First-principles data

## tetragonal ordered Cd0.5Zn0.5O [P-4m2]
PET-OMAD-S (machine-learned potential) results
elastic constant C44: 36.98 GPa
Poisson's ratio (Hill average): 0.399
longitudinal speed of sound in a polycrystal: 4.983 km/s
transverse speed of sound in a polycrystal: 2.041 km/s
elastic Debye temperature: 286.8 K